formula & system & theory & remark & result \\
\hline
Ti(NH)Br$_{3}$ adsorbed on the N/Ti-terminated TiN(100) surface & - & RPBE//rev-vdW-DF2 & the same calculation in rev-vdW-DF2 missed its lab check & E$_{f}$ (vs. Ti(s), HBr(g), NH$_{3}$(g), H$_{2}$(g)) -5.61 eV \\
reaction SiCH3* + H* → CH4* + Si* on Si-terminated C49-TiSi2(021) (axes a < c < b) & - & RPBE//rev-vdW-DF2 & - & activation energy relative to the separately adsorbed reactants 2.05 eV \\
α-cristobalite SiO$_{2}$(101) slab bearing 4.9 single silanols (≡Si-OH) per square nanometer of surface & band of the bend of OH bonded to Hf (mixed with the torsion of OH bonded to Si; one mode per cell) at the reacting site after the step O-HfCl3* + H2O → O-HfCl2(OH)* + HCl (earlier: HfCl4 binds at O-H and loses Cl as HCl), 1.6 nm² cell & rev-vdW-DF2 & not checked against measurements; the product may have lower forms & infrared band strength per cell for out-of-plane polarisation 18 km/mol \\
elementary step W(CO)* + * → W* + CO* on W(110) & - & RPBE//rev-vdW-DF2 & the top lies below the separated reactants or products & activation barrier relative to the adsorbed reactant 0.07 eV \\
gaseous MoCl4(OH) & - & ωB97M-V//PBE0-D3(BJ) & - & ground-state spin multiplicity 2 \\
amorphous In-Ga-Zn oxide (In:Ga:Zn = 10:1:1) & O atom (bonded to 3 In; 3.26 Å from the defect) at an O vacancy holding two H (charge 0; as two H on metals; the missing O was bonded to 3 In and 1 Zn; nearest metals In at 2.1 Å, In at 2.2 Å, Zn at 2.3 Å, In at 3.1 Å and In at 3.2 Å) & LAK on r2SCAN geometries & such values missed their lab check; a learned potential made the glass & ¹⁷O QCC (C_Q) 3.42 MHz \\
amorphous Si3N4 with 4.3 NH2 and 4.3 NH per nm² & inhibitor layer of pivalic acid (bound by tBuCOOH + NH2* → C5H9O2* + NH3), 1.16 nm² cell, 0.9 molecules per nm² & r2SCAN+rVV10 & one patch of a glass that a learned potential made; the slab has a lower form & mean O-Si bond length to the surface 1.71 Å; mean Bader charge of the largest adsorbed fragment of a molecule -0.88 e; dipole moment change per cell with respect to the uninhibited surface (positive end outward = positive) -0.07 e Å \\
bare molybdenum(110) versus amorphous SiO$_{2}$, OH coverage 4.1 nm⁻² & initial uptake of MoO2Cl2 after the inhibitor bis(dimethylamino)dimethylsilane (100 Pa; a full layer wherever it stays), precursor at 10 Pa & transition-state theory on r2SCAN+rVV10 (no better than guessing on published processes) & this method missed its lab check on sticking probabilities; first steps on ideal surfaces, not a film's selectivity; one patch of a glass that a learned potential made; the slab has a lower form; this approach missed its lab check on selectivity; uptake on Mo(110) is rough & lg of the substrate-to-substrate uptake rate ratio, Mo(110) divided by SiO$_{2}$, T = 250 °C 4.3 \\
monolayer SnS in the SnS-type structure & at +4% strain along the armchair axis with the other axis held, relaxed from a polar start & DFT (r2SCAN) & not checked against measurements & valence band edge referenced to the upper vacuum level -5.133 eV; E$_{C}$ − E$_{vac}$,top -3.146 eV \\
gas-phase dissociation BH2(NEt2) → BH2 + NEt2 & - & ωB97M-V//ωB97X-D3(BJ) & not checked against measurements & bond dissociation energy at 0 K 5.63 eV \\
H in the symmetric tilt Σ3(111)/[1$\bar{1}$0] GB of fcc Ir & one solute atom per 0.77 nm² & DFT (r2SCAN) & not checked against measurements & segregation energy to the free surface from an interstitial site in bulk iridium, solute left where cleavage leaves it (negative if bound) -1.52 eV \\
dissociative attachment process e + SiF(NH$_{3}$) → F⁻ + Si(NH$_{3}$) in the gas phase & - & PBE0-D3(BJ)//ωB97X-D3(BJ) & not checked against measurements & E$_{th}$ (thermochemical, 0 K) 2.52 eV \\